{"formula": "TiSnTe", "sg": "P4/nmm", "xc": "r2SCAN+rVV10", "magnetic moment [μB/atom]": 0.0}
{"formula": "GaZr2GeTe2", "sg": "P-4m2", "xc": "r2SCAN", "magnetic moment [μB/atom]": 0.0}
{"formula": "LiMgIn", "sg": "P63/mmc", "xc": "PBEsol", "magnetic moment [μB/atom]": 0.0}
{"formula": "HBO2", "sg": "P1", "xc": "r2SCAN", "magnetic moment [μB/atom]": 0.0}
{"formula": "Ba2Bi2O2S3", "sg": "C2/m", "xc": "r2SCAN", "magnetic moment [μB/atom]": 0.0}
{"formula": "Ca3N", "sg": "P-3m1", "xc": "BEEF-vdW", "magnetic moment [μB/atom]": 0.0}
{"formula": "La2ThO5", "sg": "R-3m", "xc": "r2SCAN", "magnetic moment [μB/atom]": 0.0}
{"formula": "LaNi4Be", "sg": "P-6m2", "xc": "PBEsol", "magnetic moment [μB/atom]": 0.0}
{"formula": "ThTiGeO6", "sg": "Cm", "xc": "r2SCAN+rVV10", "magnetic moment [μB/atom]": 0.0}
{"formula": "CsNbF6 (cesium hexafluoroniobate)", "sg": "R-3", "xc": "r2SCAN", "magnetic moment [μB/atom]": 0.0}
{"formula": "BaLa2BeO5", "sg": "I4/mcm", "xc": "PBEsol", "magnetic moment [μB/atom]": 0.0}
{"formula": "LiBiSe2", "sg": "Fdd2", "xc": "r2SCAN+D4", "magnetic moment [μB/atom]": 0.0}
{"formula": "LaAcI2", "sg": "P-3m1", "xc": "r2SCAN", "magnetic moment [μB/atom]": 0.0}
{"formula": "YF3", "sg": "R-3c", "xc": "r2SCAN+rVV10", "magnetic moment [μB/atom]": 0.0}
{"formula": "InTeCl", "sg": "C2/m", "xc": "r2SCAN+rVV10", "magnetic moment [μB/atom]": 0.0}
{"formula": "LaPd2P2", "sg": "I4/mmm", "xc": "r2SCAN", "magnetic moment [μB/atom]": 0.0}
{"formula": "Li3Sr2Al", "sg": "P63/mmc", "xc": "PBE", "magnetic moment [μB/atom]": 0.0}
{"formula": "AcInSb2", "sg": "Cmcm", "xc": "r2SCAN", "magnetic moment [μB/atom]": 0.0}
{"formula": "VBe4C3", "sg": "R-3m", "xc": "r2SCAN", "remark": "the magnetic order is undecided", "magnetic moment [μB/atom]": 0.1}
{"formula": "W2B (ditungsten boride)", "sg": "Cmcm", "xc": "r2SCAN", "magnetic moment [μB/atom]": 0.0}
{"formula": "NaPrCl4", "sg": "P3", "xc": "r2SCAN+rVV10", "remark": "4f moments left out", "magnetic moment [μB/atom]": 0.0}
{"formula": "ZrRh3B", "sg": "Pm-3m", "xc": "r2SCAN", "magnetic moment [μB/atom]": 0.0}
{"formula": "TlTe2", "sg": "I4/mmm", "xc": "r2SCAN", "magnetic moment [μB/atom]": 0.0}
{"formula": "KMgCl3 (potassium magnesium chloride)", "sg": "P4/mbm", "xc": "r2SCAN+rVV10", "magnetic moment [μB/atom]": 0.0}
{"formula": "As2Te2Se", "sg": "R-3m", "xc": "rev-vdW-DF2", "magnetic moment [μB/atom]": 0.0}
{"formula": "YSnSbO6", "sg": "Pna21", "xc": "HSE06", "magnetic moment [μB/atom]": 0.0}
{"formula": "TaOCl2 (tantalum oxide dichloride)", "sg": "C2/m", "xc": "r2SCAN", "magnetic moment [μB/atom]": 0.0}
{"formula": "RbSb(CO3)F2", "sg": "P1", "xc": "r2SCAN", "magnetic moment [μB/atom]": 0.0}
{"formula": "LiTiO(BO3)", "sg": "Pnma", "xc": "r2SCAN", "magnetic moment [μB/atom]": 0.0}
{"formula": "ThCo2B6", "sg": "Immm", "xc": "r2SCAN", "magnetic moment [μB/atom]": 0.1}
{"formula": "YAlSiTe", "sg": "P3m1", "xc": "r2SCAN", "magnetic moment [μB/atom]": 0.0}
{"formula": "ThRu2Al", "sg": "Fm-3m", "xc": "r2SCAN", "magnetic moment [μB/atom]": 0.0}